Computed values

Crystal & Space group & Functional & Result \\
\hline
(C$_{6}$H$_{13}$N$_{2}$)(H$_{2}$AsO$_{4}$)·H$_{2}$O & P$\bar{1}$ & r²SCAN+rVV10 & position of the hole polaron level relative to the valence band edge 2.68 eV; self-trapping energy E$_{ST}$ of a hole 1.252 eV \\
Sc$_{3}$GaO & Pm$\bar{3}$m & r²SCAN+rVV10 & formation enthalpy -1.7 eV/atom \\